Simulation summary

## PrN (space group Fm-3m), -0.5% biaxial strain in the (001) plane
DFT-r2SCAN results
electronic density of states near the Fermi level (within about 0.2 eV): 3.268 states/eV per atom
mean Fermi velocity ⟨vF⟩: 0.500 10⁵ m/s
spin polarization near the Fermi level: 96.60 %
largest atomic spin magnetic moment: 1.767 μB
strain energy Es: 0.326 meV atom⁻¹
avg. in-plane stress (+ = tension): 1.046 GPa

## W2PdNi (space group No. 47)
SevenNet-l3i5 (machine-learned potential) results
cell volume per atom: 14.6 Å3/atom

## Sc2InN3 (space group No. 164)
PET-OMat-S+D3(BJ) (machine-learned potential) results
cell volume per atom: 11.7 Å3/atom

## SnPbGe2 (space group No. 8)
PET-OMat-S (machine-learned potential) results
remark: without LO-TO splitting
highest optical phonon frequency at Γ: 206 cm^-1